First-principles data

* orthorhombic Cu₂HgGeS₄ [Fmm2]: SCAN calculated E_g 0.28 eV; vs experiment: Cu2HgGeS4 (high-temperature orthorhombic, Pmn21): band gap 1.6 eV
* rhombohedral ordered Mg₀.₂Cd₀.₈S(11-20) [R3m], 6.2 Å slab: DFT-HSE06 calculated E_g 2.97 eV
* cubic LiZrRhSn [F-43m]: DFT-HSE06 calculated E_g 1.76 eV
* tetragonal FeCu₂Al₄ [I4/mmm]: DFT-HSE06 calculated E_g 0.00 eV
* rhombohedral Y₂Pt₆Si(0001) [R-3m], 5.8 Å slab: r2SCAN+SOC calculated E_g 0.00 eV
* orthorhombic CuGeNO(010) [Pmc2₁], 13.5 Å slab: DFT-HSE06 calculated E_g 2.12 eV
* ZrW2MoN2 [P4mm]: DFT-HSE06 calculated E_g 0.00 eV
* Nb4SnSe8 [F-43m], (001) surface, 5.3 Å film: DFT-HSE06 calculated E_g 0.00 eV
* tetragonal Fe₅Co₄Pd(110) [P4/m], 9.0 Å slab: DFT-r2SCAN calculated E_g 0.00 eV
* KYSiSe2S2 [P21]: r2SCAN50 calculated E_g 6.05 eV
* MgMnRhPt, slab cut parallel to the (110) plane, approx. thickness 9 Å, Cd instead of the outermost Mg: DFT-HSE06 calculated E_g 0.00 eV
* monoclinic ordered CdS₀.₂₅Se₀.₇₅ [C2/m]: DFT-HSE06 calculated E_g 0.40 eV
* tetragonal CaMnRuSi₂(100) [I-4m2], 4.0 Å slab: HISS calculated E_g 0.00 eV
* monoclinic CdZn₂Se₃(010) [Cc], 12.3 Å slab: DFT-HSE06 calculated E_g 2.41 eV
* monoclinic PtPdTeSe₃(010) [Pc], 6.0 Å slab: MGGAC calculated E_g 0.00 eV
* orthorhombic Ir₂CuPd [F222]: PBEsol+DMFT calculated E_g 0.00 eV
* rhombohedral Mg₂YPd₄Al(11-20) [R-3m], 11.3 Å slab: HISS calculated E_g 0.00 eV
* B4CO4, (110) film, about 12 Å thick (on the ordered crystal's own axes): DFT-HSE06 calculated E_g 5.67 eV
* Y2PtTe [R3m], (11-20) surface, 10.3 Å film: DFT-r2SCAN calculated E_g 0.00 eV
* tetragonal RbCl₂F(110) [P4/mmm], 11.2 Å slab: EV93 calculated E_g 2.84 eV
* antifluorite Mg2Ge [Fm-3m], (110) surface, 13.5 Å film: DFT-HSE06 calculated E_g 0.78 eV; vs experiment: bulk Mg2Ge (antifluorite, Fm-3m): band gap 0.54 eV (298 K)
* trigonal MoCo₃Si₅ [P3m1]: MGGAC calculated E_g 0.00 eV
* tetragonal Ti₄MoC₄ [I4/m]: SG4 calculated E_g 0.00 eV
* tetragonal WRuCu₂ [P4/mmm]: DFT-HSE06 calculated E_g 0.00 eV
* monoclinic PdTa₂Te₆ [C2/m], free-standing 2D crystal, N = 2 layers: DFT-HSE06 calculated E_g 0.00 eV
* SrMgAuAg [R3m], (11-20) surface, 14.0 Å film: DFT-HSE06 calculated E_g 0.00 eV
* tetragonal K₂MgH₄(001) [I4/mmm], 6.7 Å slab: HSEsol calculated E_g 3.51 eV
* monoclinic ordered Mg₀.₅Zn₀.₅SiO₃(001) [C2/c], 9.9 Å slab: HISS calculated E_g 5.19 eV
* Ag4SnSe5 [I4/m]: BEEF-vdW calculated E_g 0.00 eV
* orthorhombic Ti₃Ru₃IrPt₂Sn₃ [Imm2]: DFT (LDA) calculated E_g 0.00 eV
* Rh3NiGa2 [P4/mmm], (110) surface, 8.4 Å film: DFT-PBEsol calculated E_g 0.00 eV
* tetragonal Zr₂Ni₂GeSb(110) [I-42d], 4.2 Å slab: DFT-HSE06 calculated E_g 0.00 eV